Simulation summary

HSE06 run on (110)-oriented Nb2TaW3 surface (space group P4/mmm), t_film = 6.8 Å finished: work function = 4.83 eV
r2SCAN+D3(BJ)+SOC run on (001)-oriented AlLa3Mg surface (space group Cmcm), t_film = 8.2 Å finished: density of states within about 0.2 eV of the Fermi level = 0.997 states/eV per atom
SCAN+rVV10 run on Ba3Hf2O9Sc (space group P-3m1), neutral hafnium vacancy, 30-site supercell finished: density of states within about 0.4 eV of the Fermi level = 0.951 states/eV per atom
PBEsol run on Al3Sc5 (space group P4/mmm), neutral aluminum vacancy (site 2 of 2), 32-site supercell finished: density of states within about 0.4 eV of the Fermi level = 0.979 states/eV per atom
LAK run on SrB2C2 (space group I4/mcm), (101) surface, 8.9 Å film (remark: doubtful: it includes the strain energy of another functional's geometry) finished: surface energy = 1.21 J/m2
r2SCAN run on Ti6CrMn2Ir3 (space group Cmmm) finished: density = 10.14 g/cm³, mean distance to the nearest neighbour = 2.605 Å, lattice constant a = 4.276 Å, lattice constant b = 12.94 Å, lattice constant c = 6.075 Å, mean distance from Mn to its 8 nearest neighbours = 2.606 Å
PBEsol run on (100)-oriented Ag2O4SiZn surface (space group I-4), t_film = 7.4 Å finished: computed band gap = 0.77 eV
r2SCAN run on CoPt2Ni2 (space group R3m), neutral Co vacancy, 35-atom cell, from the pure elements finished: formation energy = 1.21 eV